First-principles data

r²SCAN+rVV10 gives half-Heusler YNiSb(110) grown on cubic Rb2S(110) a work of separation of 0.945 J m⁻², a shortest film–substrate distance of 2.33 Å and a dipole potential step across the interface of 2.45 eV. r²SCAN+rVV10 predicts that tetragonal Zr3GeO8(001) grown on scheelite HfGeO4(001) has a work of separation of 2.91 J m⁻², a shortest film–substrate distance of 2.17 Å and a dipole potential step across the interface of 0.222 eV. r²SCAN+rVV10 predicts that orthorhombic ZnGeN2(100) grown on hexagonal BeO(10-10) has a work of separation of 0.869 J m⁻², a shortest film–substrate distance of 1.78 Å and a dipole potential step across the interface of 0.248 eV. r²SCAN+rVV10 gives 3C-Ag(111) grown on monoclinic Bi2Se3O10(110) (remark: this method failed a lab check: work of separation) a work of separation of 0.451 J m⁻².